Calculated properties

At the r2SCAN and HSE06 level, IrTa(PO4)3 [P1] (remark: signs depend on the cell's orientation) shows a piezoelectric stress coefficient (e31) of -0.17 C/m², a piezoelectric stress coefficient (e32) of -0.09 C/m², a piezoelectric stress coefficient (e33) of -0.01 C/m², a piezoelectric stress coefficient (e34) of -0.01 C/m², a piezoelectric stress coefficient (e35) of -0.07 C/m² and a piezoelectric stress coefficient (e36) of 0.05 C/m². According to DFT (r2SCAN), Ca1 K1 O9 P3 [P-6c2] (remark: signs depend on the cell's orientation) has a piezoelectric stress coefficient (e22) of 0.09 C/m².